Computed values

Ti_Ni substitutional defect at the Σ5 (210)[001] symmetric tilt GB in NiSi₂ (fluorite), optimal segregation site, A = 1.30 nm² per solute atom / DFT-r2SCAN / minimum Ti-Si distance from the solute 2.48 Å / Bader charge on the Ti solute atom 1.21 e / Hirshfeld-partitioned magnetic moment of solute Ti 0.00 μB / Voronoi atomic volume of segregated Ti 14.6 Å³